{"formula": "Mn2TeI2", "sg": "Cc, no. 9", "xc": "r2SCAN meta-GGA", "largest altermagnetic splitting [eV]": 0.33, "mean altermagnetic splitting [eV]": 0.072, "lead of the best altermagnetic order over the best other [meV per magnetic atom]": 12.7}
{"formula": "Li2MnO2", "sg": "Fdd2, no. 43", "xc": "r2SCAN meta-GGA", "largest altermagnetic splitting [eV]": 0.16, "mean altermagnetic splitting [eV]": 0.038, "lead of the best altermagnetic order over the best other [meV per magnetic atom]": 50.2}
{"formula": "Co2I3Cl", "sg": "P42nm", "xc": "r²SCAN+rVV10", "largest altermagnetic splitting [eV]": 0.08, "mean altermagnetic splitting [eV]": 0.010, "lead of the best altermagnetic order over the best other [meV per magnetic atom]": 0.0}
{"formula": "sodium cobalt oxide (NaCoO2)", "sg": "Pna21, no. 33", "xc": "r²SCAN+U", "largest altermagnetic splitting [eV]": 0.13, "mean altermagnetic splitting [eV]": 0.030, "lead of the best altermagnetic order over the best other [meV per magnetic atom]": 38.2}